formula  symmetry  functional  result
orthorhombic SnRh$_5$Fe$_2$  Pbam  r²SCAN  nearest neighbours (Fe–Rh) 2.57 Å; nearest neighbours (Rh–Sn) 2.62 Å; nearest neighbours (Rh–Rh) 2.67 Å
tetragonal ZnPdTi$_2$  I4/mmm  r²SCAN  nearest neighbours (Pd–Zn) 2.78 Å; nearest neighbours (Ti–Ti) 2.78 Å
triclinic C$_7$H$_{13}$ClOPdS  P$\bar{1}$  r2SCAN+rVV10  nearest neighbours (H–C) 1.09 Å; nearest neighbours (C–O) 1.23 Å; nearest neighbours (C–S) 1.83 Å; nearest neighbours (Pd–C) 2.06 Å; nearest neighbours (Pd–Cl) 2.38 Å
monoclinic In$_2$Zn$_2$Ba$_3$  C2/m  r²SCAN  nearest neighbours (Zn–Zn) 2.62 Å; nearest neighbours (Zn–In) 2.96 Å; nearest neighbours (Ba–Zn) 3.38 Å
hexagonal Al$_3$ZnPd$_2$Zr$_3$  P$\bar{6}$2m  r²SCAN  nearest neighbours (Zn–Al) 2.62 Å; nearest neighbours (Pd–Al) 2.70 Å; nearest neighbours (Zr–Zn) 2.83 Å
triclinic FeW$_3$P$_6$O$_{24}$  P1  r2SCAN+U  nearest neighbours (P–O) 1.49 Å; nearest neighbours (W–O) 1.89 Å; nearest neighbours (Fe–O) 1.98 Å
monoclinic AuMg$_2$Ba$_8$  C2/m  r²SCAN  nearest neighbours (Ba–Au) 3.33 Å; nearest neighbours (Ba–Mg) 3.76 Å
monoclinic PbTl$_2$Ge$_2$S$_6$  C2/c  r2SCAN+rVV10  nearest neighbours (Ge–S) 2.18 Å; nearest neighbours (Pb–S) 2.87 Å; nearest neighbours (Tl–S) 3.17 Å
tetragonal AlPd$_4$Mn$_3$  I4/mmm  r²SCAN  nearest neighbours (Mn–Pd) 2.66 Å; nearest neighbours (Pd–Al) 2.66 Å
Ag2Zn  I4/mmm  r²SCAN  nearest neighbours (Ag–Zn) 2.70 Å
OsBr6Cl2  P21/c  r2SCAN+rVV10  nearest neighbours (Os–Cl) 2.27 Å; nearest neighbours (Os–Br) 2.50 Å; nearest neighbours (Br–Br) 2.54 Å
rhombohedral AmO$_2$F$_2$  R$\bar{3}$m  r2SCAN+rVV10  nearest neighbours (Am–O) 1.71 Å; nearest neighbours (Am–F) 2.39 Å
orthorhombic Sn$_3$Ga$_3$Nb$_{10}$  Fmm2  r²SCAN  nearest neighbours (Nb–Nb) 2.53 Å; nearest neighbours (Ga–Ga) 2.56 Å; nearest neighbours (Nb–Ga) 2.73 Å; nearest neighbours (Nb–Sn) 2.80 Å
tetragonal CoHf$_4$Ge  P4/mcc  r²SCAN  nearest neighbours (Hf–Co) 2.67 Å; nearest neighbours (Ge–Ge) 2.69 Å
triclinic C$_6$H$_6$ClO$_2$PSn  P$\bar{1}$  r2SCAN+rVV10  nearest neighbours (H–C) 1.08 Å; nearest neighbours (C–C) 1.39 Å; nearest neighbours (H–P) 1.41 Å; nearest neighbours (P–O) 1.52 Å; nearest neighbours (Sn–O) 2.12 Å; nearest neighbours (Sn–Cl) 2.55 Å
Dy3InC  Pm-3m  r²SCAN  nearest neighbours (Dy–C) 2.45 Å; nearest neighbours (Dy–In) 3.47 Å